Compound & Symmetry & System & Theory & Remark & Result \\
\hline
methyl-terminated amorphous SiO$_2$ with residual OH (2.8 Si-CH$_3$ and 1.4 OH per nm²), a model of SiOCH & - & hydridodimethylaluminium adsorbed, 1.45 nm² surface unit cell, gas-phase pressure of 10 Pa & transition-state theory on ωB97M-V//r²SCAN+rVV10 & not checked against measurements; one patch of a glass that a learned potential made; the slab may have a lower form & log10 of the equilibrium fractional coverage by the intact molecule at 250 °C, ignoring reactions -3.6 \\
Al(CH3CH(CH2)CH3)3 adsorbed on Al-terminated θ-CuAl2(001) precovered with 1.6 dmap per nm² & - & 1.83 nm² cell, dmap: 1-dimethylamino-2-propoxide & RPBE//rev-vdW-DF2 & the same calculation in rev-vdW-DF2 missed its lab check on clean surfaces; an adsorbed state may be short-lived; only a state on top of the layer, and a chemisorbed one may have been missed; it may split as it lands & adsorption energy E$_{ads}$ (negative = bound) 0.72 eV \\
wurtzite GaN & P63mc & Fe on Ga's site next to interstitial H, charge +1, C3v symmetry, atom: the defect's H, with 1 N and 1 Fe as neighbours & r²SCAN & - & largest eigenvalue of the on-site force-constant matrix (all other atoms held fixed) 41.3 eV/Å²; on-site force constant along the intermediate principal axis (all other atoms fixed) 2.10 eV/Å²; on-site force constant along the softest direction (all other atoms fixed) 2.03 eV/Å²; harmonic zero-point energy difference (H minus D) 85 meV \\
diamond cubic Si & Fd$\bar{3}$m, No. 227 & Si interstitial (Si$_{\mathrm{i}}$), charge -1, spin 1/2, about C2v symmetry, nucleus: Si with 5 Si at 2.35 to 2.46 Å, 2.46 Å from the atom with the most spin, mean of 2 alike & HSE & probably depends on the cell's size; sensitive to the k-mesh; the isotropic part lacks core polarization & ²⁹Si isotropic hf coupling (A$_{xx}$ + A$_{yy}$ + A$_{zz}$)/3 22.9 MHz; silicon-29 dipolar hyperfine coupling constant (A∥ − A$_{iso}$)/2 0.66 MHz \\
pristine NiSi(010) in the Pnma setting with b as the smallest lattice parameter & - & surface Si atom (bonded to 4 Ni and Si, and to O of the adsorbate; level with the adsorbate-free surface's top heavy atom) beside intact adsorbed MoOCl4, surface coverage 0.89 nm⁻² & r²SCAN on r²SCAN+rVV10 geometries & the thin slab distorts; the surface is metastable, as it has a lower form; at best metastable, as a reacted form is lower & ground-state q$_{Bader}$(Si) 1.02 e; q$_{Bader}$(Si) with the core hole (hole charge included) 0.37 e \\
a-HfO$_2$ with a surface OH coverage of 6.7 per nm² & - & reaction O-H* + Hf(MeCp)2Me(OMe) → O-Hf(MeCp)2(OMe)* + CH4 (Hf(MeCp)2Me(OMe) = methoxo(methyl)bis(methylcyclopentadienyl)hafnium) at a full inhibitor layer of butanethiol (bound by BuSH + OH* → C4H9S* + H2O; 3.3 per nm²), less one molecule per cell,, 1.19 nm² surface unit cell, gas-phase pressure of 10 Pa & transition-state theory on HSE06-D3(BJ)//r²SCAN+rVV10 & not checked against measurements; one patch of a glass that a learned potential made; with estimated vibrations & log10(r$_{net}$ / s⁻¹) per site at 150 °C, competing reactions neglected -0.5; log10(r$_{net}$ / s⁻¹) per site at 250 °C, competing reactions neglected -1.4; log10(r$_{net}$ / s⁻¹) per site at 350 °C, competing reactions neglected -2.1 \\
alpha-Al$_2$O$_3$ & - & F atom occupying an O lattice site (FO), charge 0, spin 1/2, about C2 symmetry, nucleus: F with 2 Al at 1.78 Å, part of the defect, 2.5 Å from the atom with the most spin & PBEsol on HSE06 geometries & this charge is never the stable one & atomic spin population (Voronoi partitioning) 0.145 electrons \\
the gas-phase silylation Ir(acac)(cod) + Si2H6 → Ir(SiH3)(cod) + SiH3OC(CH3)(CHC(CH3)(O)) & - & acac: acetylacetonate, cod: 1,5-cyclooctadiene & PBE0-D3(BJ)//ωB97X-D3(BJ) & not checked against measurements & enthalpy of reaction at 298 K 124.3 kJ mol⁻¹ \\
neodymium-doped HfO$_2$ in the polar Pca2_1 phase, Nd on 6.25% of cation sites with compensating V_O on 1.56% of O sites & - & (111)-oriented film, ε = +2% (biaxial), one Hf$_{30}$Nd$_2$O$_{63}$ special quasirandom structure, monodomain, x1 along the long cell axis, x3 along P referenced to fluorite & r²SCAN+rVV10 & not checked against measurements & clamped-film piezoelectric coefficient d$_{33}$,f along the film normal -1.38 pm/V \\
amorphous oxide of Ga and Zn in the atomic ratio 1:1 & - & Zn atom (bonded to 4 O; to 5 O without the defect; 2.61 Å from the defect) at interstitial H (charge +1; as a hydroxyl; nearest metals Ga at 2.4 Å, Ga at 2.6 Å, Zn at 2.6 Å, Zn at 2.6 Å and Zn at 2.6 Å) & r²SCAN & not checked against measurements; a learned potential made the glass; includes a lasting rearrangement of the glass; without the cell's charged background, about 0.2 eV higher per unit of positive charge; with the core hole its sign may differ & Zn 1s BE shift (initial state only) vs. mean Zn BE of the defect-free film 0.29 eV; initial-state contribution to the Zn 1s binding energy shift, referenced to the same atom with no defect present 0.25 eV \\
180° domain boundary on (11$\bar{2}$0) in wurtzite Al$_{0.750}$Sc$_{0.125}$Y$_{0.125}$N & - & armchair inversion domain boundary, single random configuration of 240 sites & r²SCAN on r²SCAN+rVV10 geometries & not checked against measurements & domain wall energy density 232 mJ/m²; mean DW migration barrier, planar wall, per step 207 mJ/m² \\
cleavage of the SnF(NH$_2$)–NH$_2$ bond in gas-phase SnF(NH$_2$)$_2$ & - & - & r²SCAN-D4//ωB97X-D3(BJ) & not checked against measurements & D_0 1.19 eV \\
conversion of adsorbed Al(CH₃)₂ and adsorbed RuF₅ into adsorbed Al(CH₃)₂F and adsorbed RuF₄ on Al-terminated RuAl(100) & - & - & harmonic transition-state theory on RPBE//rev-vdW-DF2 & - & log10 of the reverse rate coefficient in s⁻¹ per surface site at 300 °C, for unit coverages of the reacting species -11.0 \\
gas-phase ion-pair formation e⁻ + RhCp(CO)(N2) → RhCp(N2)⁻ + CO⁺ + e⁻ & - & - & B2GP-PLYP-D3(BJ)//ωB97X-D3(BJ) & not checked against measurements & thermodynamic energy threshold E$_{thr}$ at 0 K 15.19 eV \\
SiCl2N(C(CH3)(NCH3))(CH3) adsorbed on Si-terminated CoSi2(111) & - & - & r²SCAN+rVV10//rev-vdW-DF2 & the same calculation in rev-vdW-DF2 missed its lab check & E$_{form}$ relative to CH$_4$, NH$_3$, SiH$_4$, HCl and H$_2$ gases 0.42 eV \\
zinc-blende SiGe & F-43m & B on Ge's site next to a vacancy of Si, an ordered alloy, net spin 2 μB at charge -1 and 1 μB at charge -2 & HSE & the spin is unsure; the pair isn't bound at some charges; such energies were too low in their lab check & photon energy of vertical emission on electron capture at charge -1, if radiative 0.07 eV; vertical optical ionization energy, electron to the conduction band, initial charge state -2 0.40 eV; E$_{em}$ for hole capture at q = -2 (vertical, if radiative) 0.70 eV; vertical optical ionization energy, hole to the valence band, initial charge state -1 1.02 eV \\
AuCu3-type In$_3$Y & - & (110) surface orientation, in-plane transport direction orthogonal to [001], no grain boundaries, purely diffuse surface scattering & r²SCAN + a Boltzmann size-effect model & not checked against measurements; its bulk resistivity comes from a calculation that missed its lab check & ρ(295 K) of a square wire, w = h = 5 nm 33.1 μΩ cm; ρ(295 K) of a square wire, w = h = 10 nm 23.5 μΩ cm; ρ(295 K) of a square wire, w = h = 20 nm 18.3 μΩ cm \\
scission of surface-bound Al(CH$_2$CHCH$_2$)(CH$_3$)$_2$ into surface-bound Al(CH$_3$)$_2$ and CH$_2$CHCH$_2$ on the Al/Co termination of CoAl(110) & - & - & RPBE//rev-vdW-DF2 & this method puts whole depositions too far uphill; a bond is so stretched that an adsorbate may be little more than its pieces & reaction energy for separately adsorbed reactants and products -0.12 eV \\
CH$_3$O* → HCHO* + H* step on ruthenium/silicon-terminated CsCl-type RuSi(110) & - & - & harmonic transition-state theory on r²SCAN+rVV10//rev-vdW-DF2 & the same calculation in rev-vdW-DF2 missed its lab check on barriers & decadic logarithm of the forward rate coefficient in s⁻¹ at 200 °C 1.7; decadic logarithm of the forward rate coefficient in s⁻¹ at 300 °C 3.5; decadic logarithm of the forward rate coefficient in s⁻¹ at 400 °C 4.8; log10 of the reverse rate coefficient in s⁻¹ per surface site at 300 °C, for unit coverages of the reacting species 8.2 \\
the reaction Mo(HN(CH3)2)(N(CH3)2)(NH)* → Mo(N(CH3)2)(NH)* + HN(CH3)2* on Mo/N-terminated β-Mo2N(001) & - & - & rev-vdW-DF2 & this method puts whole depositions too far uphill & reaction energy for separately adsorbed reactants and products -0.28 eV \\
SiH$_3$N(CH$_3$)$_2$ adspecies on the Si termination of NbSi$_2$(10$\bar{1}$2) & - & - & optB88-vdW//rev-vdW-DF2 & the same calculation in rev-vdW-DF2 missed its lab check; some starts fell apart, so it may be short-lived & adsorption energy E$_{ads}$ (negative = bound) -1.52 eV; formation energy relative to CH$_4$(g), NH$_3$(g), SiH$_4$(g) and H$_2$(g) 0.05 eV \\
polar orthorhombic (Pca21) Hf0.5Zr0.5O2 with Ga on 6.25% of the cation sites and F on 3.12% of the anion sites & - & stress-free, one quasi-random Hf15Zr15Ga2O62F2 cell, single domain, axis 1 the long one and 3 along the polarization as counted from fluorite & GGA-PBEsol & not checked against measurements & piezoelectric tensor component d$_{33}$ -2.0 pm/V; piezoelectric tensor component d$_{31}$ -4.7 pm/V; piezoelectric tensor component d$_{32}$ -2.1 pm/V; piezoelectric tensor component d$_{15}$ -6.1 pm/V; piezoelectric tensor component d$_{24}$ 9.9 pm/V; d$_{33,f}$ with in-plane substrate clamping, along c -4.01 pm/V \\
amorphous phase of In-Ga-Zn-O with 10:1:1 cation stoichiometry & - & O atom (bonded to 3 In at 2.06 to 2.19 Å), melt-quench model no. 2, without defects & r²SCAN & such values missed their lab check; a learned potential made the glass & ¹⁷O quadrupolar coupling constant C_Q 5.84 MHz; electric field gradient asymmetry parameter 0.39 \\
a-C:H (36 at.% H, C$_{96}$H$_{54}$) & - & one Kr atom, lowest-energy site in one cell, centered 2.79 Å from the nearest atom of the pristine glass, shortest contact Kr–H 2.81 Å & PBE0-D3(BJ) on r²SCAN+rVV10 geometries & not checked against measurements; the glass is a bond-switching model & binding energy of the dissolved species in the host (free gas as zero, negative if bound) -0.31 eV \\